First-principles data

pyrochlore bismuth iridate; DFT (r2SCAN); volume per atom: 13 Å^3/atom
RbSr₂AsI₂ (P3̄m1); DFT (r2SCAN); volume per atom: 40 Å^3/atom